DFT results

formula & case & theory & remark & result \\
\hline
amorphous oxide with a metal composition of In:Ga:Zn = 4:2:3 & O atom (neighbours Ga at 1.82 Å (which has 3 O), Zn at 1.93 Å (4 O), Zn at 1.93 Å (4 O); 2.76 Å from the defect) at an O vacancy (charge +1; the missing O was bonded to 1 In, 1 Ga and 1 Zn; nearest metals Ga at 1.7 Å, In at 2.3 Å, Zn at 2.4 Å, In at 2.9 Å and Zn at 3.2 Å) & LAK on r2SCAN geometries & not checked against measurements; a learned potential made the glass; it may ionize in a larger cell; this form is never the stable one in HSE06 & isotropic ¹⁷O hyperfine coupling -65.9 MHz; principal ¹⁷O hyperfine value (smallest in size) -56.5 MHz; principal ¹⁷O hyperfine value (middle in size) -56.7 MHz; principal ¹⁷O hyperfine value (largest in size) -84.4 MHz \\
tungsten cluster (4 atoms) on SiO2 (α-cristobalite, (101) surface, 4.9 Si-CH3 per nm²) & lowest-energy isomer identified, without surface reaction & PBEsol & the same calculation in r2SCAN+rVV10 missed its lab check & energy per atom relative to the bulk metal 4.54 eV; binding energy per atom against free atoms (positive if bound) 4.60 eV; energy to split into adsorbed clusters of 2 and 2 atoms 6.32 eV \\